{"formula": "vanadium(IV) sulfide", "case": "free-standing 2D crystal, two monolayers stacked with a 180° twist, sulfur above sulfur", "xc": "LDA", "remark": "doubtful", "work function [eV]": 6.3}
{"formula": "GeSb2Te4", "case": "sheet, two layers, parallel, Te over Sb", "xc": "TPSS", "remark": "doubtful", "work function [eV]": 4.1}
{"formula": "ZrSeTe", "case": "free-standing 2D crystal", "xc": "r2SCAN", "remark": "doubtful", "work function [eV]": 4.9}
{"formula": "NbNI", "case": "free-standing 2D crystal, 2L, θ = 180°, I atop N", "xc": "PBE+D3(BJ)", "work function [eV]": 3.6}